Simulation summary

1. WTeSe in Pm, monoclinic: LDA calculated band gap 0.76 eV
2. corundum-type indium sulfide, (0001) slab, film thickness 11.9 Å: HSE06@PBE calculated band gap 1.70 eV; vs lab value: bulk In2S3 (β, I41/amd): band gap = 2.0 eV
3. NbC, (110) film, about 13 Å thick, with W for the outermost Nb: r2SCAN calculated band gap 0.00 eV
4. Al3PAs2 in I-4m2, tetragonal, (100) slab, film thickness 7.9 Å: HSE06 calculated band gap 1.86 eV